Computed values

GeSiC2 (#160); OFR2 (remark: doubtful: it includes the strain energy of another functional's geometry); formation energy 0.60 eV per atom
CoPd2NiSi4 (#6), -3% (001) biaxial strain; r2SCAN; density of states within about 0.4 eV of the Fermi level 0.265 states/eV per atom; mean in-plane stress, positive in tension -11.01 GPa
HgAg4 (Immm); PBEsol; lowest optical phonon at the zone centre (negative if imaginary) 48.01 cm⁻¹
AlRu2MoN4 (#156); r2SCAN+rVV10; calculated band gap 0.00 eV
SrPd2SnP (I4mm), -1.2% biaxial strain in the (001) plane; r2SCAN; lattice constant a 4.401 Å; lattice constant c 10.56 Å; density 7.312 g/cm³; mean distance to the nearest neighbour 2.664 Å; shortest distance from Sn to its first shell of neighbours 2.667 Å; longest distance from Sn to its first shell of neighbours 2.672 Å
Au4Ge (I-42m); PET-OMat-S (machine-learned potential); volume 19.6 Å³ per atom
SnCdSSe (#10); MACE-MPA-0 (machine-learned potential); volume 24.5 Å³ per atom
HfFe5 (#216); HSE06 (remark: doubtful: it includes the strain energy of another functional's geometry); formation energy -0.01 eV per atom
C23H11F5Se2S2 (#2); PBEsol+D3; calculated band gap 1.37 eV
Sr2CaNBi (#123); SevenNet-0+D3(BJ) (machine-learned potential); formation energy -0.99 eV per atom
Sn3ZnS4 (R-3m); PET-MAD-S 1.6 (machine-learned potential); lowest optical phonon at the zone centre (negative if imaginary) -82.99 cm⁻¹
In2SeS (#187); B3LYP; calculated band gap 1.60 eV